Task: estimate the B3LYP-D4/C-PCM result for the second transition state in the aqueous cleavage of the Ge-Ge bond of GeH-Ge at a corner of a ten-atom cage cut from germanium and capped with H, as on a (111) face (a cluster model of germanium) by HF (3 further explicit waters, etchant at 1 mol/L, dissociative path; at this point: Ge-F forms).
Answer: Ge-Ge distance (bond to the leaving group) 3.411 Å, magnitude of the imaginary frequency 145 cm-1, Ge-F distance (forming bond) 2.315 Å and angle between the forming bond and the bond to the leaving group 68 degrees